silicon substituted for carbon near the interface of SiO2 with the (11-20) face of 4H-SiC, 4H-SiC region, 2.0 Å from interface no. 1, 4 Si in the site's first coordination shell by HSE06 (remark: one site in one model; one charge is only metastable; includes a wider rearrangement of the stack; this method missed its lab check; includes rebonding) → vertical level above valence band of 4H-SiC (charge -1 to 0) 2.25 eV, relaxation energy after the vertical transition (charge -1 to 0) 1.01 eV, mass-weighted displacement ΔQ between the charge states (0/-1) 2.5 amu^½ Å